{"compound": "CoRh2Sn3", "space_group": "Amm2", "method": "r2SCAN", "density [g/cm³]": 9.25, "energy above competing phases [meV/atom]": 79, "cohesive energy [eV/atom]": 4.52, "states at Fermi level [per eV per atom]": 0.26}
{"compound": "LiY₃SiS₇", "space_group": "P6₃", "method": "r2SCAN", "density [g/cm³]": 3.64, "cohesive energy [eV/atom]": 5.19}
{"compound": "V2MoO8", "space_group": "Cm", "method": "r2SCAN", "density [g/cm³]": 3.71, "energy above competing phases [meV/atom]": 24, "cohesive energy [eV/atom]": 5.73}
{"compound": "Nb2Pd", "space_group": "Fmmm", "method": "r2SCAN+rVV10", "density [g/cm³]": 9.73, "energy above competing phases [meV/atom]": -16, "cohesive energy [eV/atom]": 6.24, "states at Fermi level [per eV per atom]": 0.65}
{"compound": "Ti₃Ta₂S₇", "space_group": "P3m1", "method": "r2SCAN+D4", "density [g/cm³]": 5.79, "energy above competing phases [meV/atom]": 111, "states at Fermi level [per eV per atom]": 0.31}
{"compound": "double perovskite Sr₂CoNbO₆", "space_group": "Fm-3m", "method": "r2SCAN+U", "density [g/cm³]": 5.99, "energy above competing phases [meV/atom]": -22}
{"compound": "RbPtAs", "space_group": "P2₁3", "method": "r2SCAN", "density [g/cm³]": 7.54, "energy above competing phases [meV/atom]": 21, "cohesive energy [eV/atom]": 3.71, "states at Fermi level [per eV per atom]": 0.21}
{"compound": "LiBaGe2", "space_group": "Pnma", "method": "r2SCAN", "density [g/cm³]": 4.71, "energy above competing phases [meV/atom]": 24, "cohesive energy [eV/atom]": 3.44, "states at Fermi level [per eV per atom]": 0.50}
{"compound": "BaBe2B2N4", "space_group": "Amm2", "method": "r2SCAN", "density [g/cm³]": 3.08, "cohesive energy [eV/atom]": 5.77}
{"compound": "Lu₈Os₃O₁₂F₂₄", "space_group": "P-4m2", "method": "r2SCAN", "density [g/cm³]": 5.58, "energy above competing phases [meV/atom]": 74, "cohesive energy [eV/atom]": 5.67}
{"compound": "Sn₄Po₃Te", "space_group": "Pm-3m", "method": "r2SCAN", "density [g/cm³]": 7.50, "energy above competing phases [meV/atom]": 6, "cohesive energy [eV/atom]": 2.89, "states at Fermi level [per eV per atom]": 0.01}
{"compound": "Ca₂RuO₄ (dicalcium ruthenate)", "space_group": "Cmce", "method": "r2SCAN", "density [g/cm³]": 4.68, "energy above competing phases [meV/atom]": 29, "cohesive energy [eV/atom]": 5.49, "states at Fermi level [per eV per atom]": 0.18}
{"compound": "ScNiAs", "space_group": "Pnma", "method": "r2SCAN+rVV10", "density [g/cm³]": 6.59, "energy above competing phases [meV/atom]": -35, "cohesive energy [eV/atom]": 5.17, "states at Fermi level [per eV per atom]": 0.05}
{"compound": "Hg₄Nb₃S₆", "space_group": "P-62m", "method": "r2SCAN", "density [g/cm³]": 7.88, "energy above competing phases [meV/atom]": -5, "cohesive energy [eV/atom]": 3.86, "states at Fermi level [per eV per atom]": 0.45}
{"compound": "Cs₄HgTeF₄", "space_group": "P3m1", "method": "r2SCAN", "density [g/cm³]": 5.28, "energy above competing phases [meV/atom]": 33, "cohesive energy [eV/atom]": 3.18}
{"compound": "Cs₂BiCl₃F₂", "space_group": "Cmcm", "method": "r2SCAN+rVV10", "density [g/cm³]": 4.60, "energy above competing phases [meV/atom]": 65, "cohesive energy [eV/atom]": 3.46}
{"compound": "InAlS2", "space_group": "I4/mcm", "method": "r2SCAN+rVV10", "density [g/cm³]": 3.76, "energy above competing phases [meV/atom]": 80, "cohesive energy [eV/atom]": 4.07}
{"compound": "NiCoTi2O6", "space_group": "R3", "method": "r2SCAN+U", "density [g/cm³]": 5.02, "energy above competing phases [meV/atom]": 1}
{"compound": "PdSeS", "space_group": "P2₁2₁2₁", "method": "r2SCAN+rVV10", "density [g/cm³]": 5.86, "energy above competing phases [meV/atom]": 17, "cohesive energy [eV/atom]": 3.73}
{"compound": "CdAlSbTe", "space_group": "R3m", "method": "r2SCAN", "density [g/cm³]": 5.04, "cohesive energy [eV/atom]": 2.77}
{"compound": "YCd₃", "space_group": "Pm-3m", "method": "PBE", "density [g/cm³]": 7.27, "energy above competing phases [meV/atom]": 38, "cohesive energy [eV/atom]": 1.87, "states at Fermi level [per eV per atom]": 0.96}
{"compound": "Sb₂O₃ (diantimony trioxide)", "space_group": "Iba2", "method": "r2SCAN+rVV10", "density [g/cm³]": 5.94, "energy above competing phases [meV/atom]": 22, "cohesive energy [eV/atom]": 4.26, "experiment": "Sb2O3 (phase not stated): cohesive energy = 4.14 eV per atom (heats of formation); Sb2O3 (valentinite, Pccn): density = 5.76 g/cm³ (298 K)"}
{"compound": "RaGe(BO₃)₂", "space_group": "R-3", "method": "r2SCAN", "density [g/cm³]": 5.68, "energy above competing phases [meV/atom]": 36, "cohesive energy [eV/atom]": 6.01}
{"compound": "SrGeF₄", "space_group": "P4/nmm", "method": "r2SCAN+rVV10", "density [g/cm³]": 4.65, "energy above competing phases [meV/atom]": 86, "cohesive energy [eV/atom]": 4.83}
{"compound": "K₂PtH₂", "space_group": "Fddd", "method": "r2SCAN", "density [g/cm³]": 4.54, "energy above competing phases [meV/atom]": 55, "cohesive energy [eV/atom]": 2.75}
{"compound": "ZrSiTe (zirconium silicon telluride)", "space_group": "P4/nmm", "method": "optB88-vdW", "density [g/cm³]": 6.04, "states at Fermi level [per eV per atom]": 0.23, "experiment": "density = 6.309 g/cm³ (tetragonal, X-ray density from lattice parameters)"}
{"compound": "DyIrSi₂", "space_group": "Cmcm", "method": "r2SCAN", "density [g/cm³]": 9.59, "energy above competing phases [meV/atom]": 29, "states at Fermi level [per eV per atom]": 0.40}
{"compound": "SnOF₂", "space_group": "C2/c", "method": "r2SCAN+rVV10", "density [g/cm³]": 5.46, "energy above competing phases [meV/atom]": 53, "cohesive energy [eV/atom]": 4.37, "experiment": "SnOF2 (cubic): density = 4.77 g/cm³"}
{"compound": "tetradymite-type Bi₂Te₂Se", "method": "r2SCAN+D4", "density [g/cm³]": 7.48, "energy above competing phases [meV/atom]": -12, "experiment": "density = 8.08 g/cm³ (kawazulite, calculated from X-ray cell)"}
{"compound": "LiN", "space_group": "P4/mbm", "method": "r2SCAN", "density [g/cm³]": 1.86, "energy above competing phases [meV/atom]": 13, "cohesive energy [eV/atom]": 3.56, "states at Fermi level [per eV per atom]": 0.25}
{"compound": "PdCu3Be2", "space_group": "P4/mmm", "method": "r2SCAN", "density [g/cm³]": 8.11, "energy above competing phases [meV/atom]": 27, "cohesive energy [eV/atom]": 4.10, "states at Fermi level [per eV per atom]": 0.29}
{"compound": "vanadium(IV) oxide(R)", "method": "r2SCAN", "density [g/cm³]": 4.72, "energy above competing phases [meV/atom]": 14, "cohesive energy [eV/atom]": 6.08, "states at Fermi level [per eV per atom]": 0.43, "experiment": "density = 4.65 g/cm³ (C4 (rutile type)); VO2 (P21/c): cohesive energy = 5.96 eV per atom (heats of formation)"}